Computed values

Q: What does HSE give for the copper interstitial (Cu_i) in tetragonal hafnium orthosilicate (HfSiO4) [I41/amd] (remark: this charge state isn't settled)?
A: The distance from the Cu atom to its nearest neighbour, O (charge -3) is 1.96 Å, the distance from the Cu atom to its nearest neighbour, O (charge -4) is 1.93 Å and the distance from the Cu atom to its nearest neighbour, O (charge -5) is 1.92 Å.

Q: What does r²SCAN give for copper at the niobium position (Cu_Nb) in ferroelectric LN?
A: The distance from the Cu atom to its nearest neighbour, O (charge +3) is 1.80 Å, the displacement of the Cu atom from the lattice site (charge +3) is 0.62 Å, the distance from the Cu atom to its nearest neighbour, O (charge +2) is 1.87 Å, the displacement of the Cu atom from the lattice site (charge +2) is 0.55 Å, the distance from the Cu atom to its nearest neighbour, O (charge -3) is 1.96 Å and the displacement of the Cu atom from the lattice site (charge -3) is 0.08 Å.